C<sub>13</sub>H<sub>12</sub>N<sub>4</sub>O (No. 4); r2SCAN+rVV10; energy spacing of the two uppermost valence bands: 0.00 eV
C<sub>16</sub>H<sub>14</sub>N<sub>2</sub>O<sub>5</sub> (No. 2); r2SCAN+rVV10; energy spacing of the two uppermost valence bands: 0.24 eV